Computed values

Sr₃TlN in C2/m | r2SCAN | magnetic moment: 0.00 μB/atom
BaCd₂V₂O₈ in P3̄ | r²SCAN+U | mean atomic volume: 18.6 Å3/atom
Pd₂SnBi (012) surface in Pmmn | r²SCAN+rVV10 | work function: 4.48 eV
Ca₅Nb₄O₁₅ in P3̄c1 | r2SCAN | self-trapped electron level depth: 0.89 eV | stabilization energy due to electron self-trapping: 0.37 eV | electron self-trapping energy at a metal or metalloid site: 0.37 eV
Ti₅Rh₆Ge in P2/m | r2SCAN | minimum anti-site pair energy: 0.20 eV
RhPS in P2₁3 | derived from HSE06, and from the study of doping limits (r²SCAN, against HSE06's band edges) | energy difference between the n-type and p-type doping limits: 2.35 eV
Hf₄BN₃ in Pm3̄m, dilute solid solution of bismuth | r2SCAN | bismuth heat of solution: 6.45 eV | enthalpy of solution of Bi at saturation: 6.59 eV | ΔV_rel(Bi): 10.0 Å³
SmMn₆Ge₆ (202̄1) surface in P6/mmm | RPBE | surface energy γ: 1.30 J/m2
In₂SnBr₆ in P1̄ | r²SCAN+rVV10 | magnetic moment: 0.00 μB/atom
K3Ca2F7 in I4/mmm | HSE06 | computed min. direct gap: 8.26 eV
Sr₁₆Sc₁₅InO₄₀ in Cm | r2SCAN | computed band-gap energy: 4.36 eV
Ti₂Ru in I4/mmm | r2SCAN | heat of formation: -0.56 eV/atom
MgCdTe₂ in P4̄m2, nickel interstitial | r²SCAN+rVV10 | interstitial nickel binding energy: -1.94 eV | V(host + one Ni atom) − V(host): 1.2 Å³ | Δμ_tot of the cell upon incorporation of a single Ni atom: 0.00 μ_B
Tb2Ta3Si4 in P21/c | r2SCAN | bulk modulus B: 158 GPa
CaPt in R3̄m | r²SCAN+rVV10 | shear modulus μ: 14 GPa | Young's modulus E: 39 GPa
ScTaRu2 in Fm-3m, (211) surface | r²SCAN+rVV10 | work function: 3.67 eV
Sc₃InO in Pm3̄m | r2SCAN | computed band-gap energy: 0.00 eV
In₂TeO₆ in P321, neutral oxygen vacancy, O-rich | r²SCAN+rVV10 | defect formation energy: 3.31 eV
trigonal Ti₂C in R3̄m, without spin polarization | r2SCAN | heat of formation: -0.73 eV/atom
Mg₂Ge₃O₈ in R3̄m | r2SCAN | mean atomic volume: 10.7 Å3/atom
KMgAs in P4/nmm | r²SCAN+rVV10 | density: 2.91 g cm⁻³ | decomposition energy ΔEd (compound minus competing phases): -125 meV per atom | cohesive energy per atom: 2.79 eV/atom
La2MgMnO6 in R-3 | r2SCAN | computed band-gap energy: 3.11 eV
Li₆Pt₂Cu (112̄0) surface in R3̄m | BEEF-vdW, on RPBE's structures | BEEF-vdW adsorption energy of CO: -1.20 eV
UCo₆Ge₆ in P6/mmm | r2SCAN | maximum local magnetic moment: 1.86 μ_B | saturation magnetization: 0.19 T | unsigned degree of spin polarisation at EF: 19 % | energy advantage of parallel spin alignment over the best alternative arrangement: 8 meV per magnetic atom
Hg₁₅Cd₁₆WO₁₆Se₁₆ in P1 | HSE06 | computed band-gap energy: 0.00 eV
K₂CuP in Cmcm | the study of doping limits (r²SCAN+rVV10, against HSE06's band edges) | CBM energy minus n-type Fermi-level pinning energy: 0.11 eV | Fermi-level limit for hole doping, measured upward from the top of the valence band: -0.75 eV | min(n-type doping limit below CBM, p-type doping limit above VBM): -0.75 eV
ScMg₃Au₂ in Pmc2₁ | r2SCAN | shear modulus μ: 20 GPa | Young's modulus E: 55 GPa
SrZr₅O₁₁ in P2₁/c | r2SCAN | shear modulus μ: 46 GPa | Young's modulus E: 119 GPa
TiS3 in P21/m | DD-r²SCANH | computed band-gap energy: 1.09 eV; vs experimental value: band gap 1.3 eV
Ta5Ru6Rh in Immm | PBEsol | magnetic moment: 0.00 μB/atom
Zn₅Se₄S in R3m, neutral selenium vacancy | HSE06 | vacancy-induced change in total magnetic moment: 0.00 μ_B
Zr₃SiC (001) surface in Cmcm | r2SCAN | surface energy γ: 2.19 J/m2